compound	space group	system	functional	²⁷Al CQ [MHz]	spin density integrated over the atom's Voronoi cell [electrons]
wurtzite AlN	P63mc	Y on Al's site next to Y on Al's site, charge -1, spin 1/2, about Cs symmetry, nucleus: Al with 4 N at 1.85 to 1.90 Å, 3.18 Å from the atom with the most spin, mean of 2 alike	r2SCAN on HSE06 geometries	-2.57	0.005
theta-alumina	C2/m	Hf-Hf pair (Hf_{Al}–Hf_{Al}), charge +1, spin 1/2, on the Al site with 6 O at a mean 1.93 Å and the Al site with 6 O at a mean 1.93 Å, about Cs symmetry, nucleus: Al with 4 O at 1.74 to 1.78 Å, 3.25 Å from the atom with the most spin, mean of 2 alike	DD-PBE0 on HSE06 geometries	4.94	0.002